Q: What does SevenNet-l3i5 (machine-learned potential) give for SnGeSeTe (R3m) (remark: without LO-TO splitting)?
A: The highest zone-center phonon frequency is 163 cm-1.

Q: What does r²SCAN+D3(BJ) give for a sheet of BiSb₃Se₂Te₄ (No. 8) (1 layer thick)?
A: The electron affinity is 4.2 eV.

Task: estimate the PBE result for an In-on-Cd substitution in Li₂CdPb (No. 225) (1 out of 8) (remark: doubtful).
Answer: density of states within about 0.4 eV of the Fermi level 0.272 states/eV per atom

Q: What does PET-OMAD-S (machine-learned potential) give for a Bi-on-Sb substitution in pyrite-type gold diantimonide (1 out of 16)?
A: The substitution energy is 0.1 eV.